First-principles data

Hg$_{4}$Zn$_{5}$CdS$_{6}$Te$_{4}$ [Cm, monoclinic]
functional: GGA-PBEsol
formation energy: -0.38 eV atom⁻¹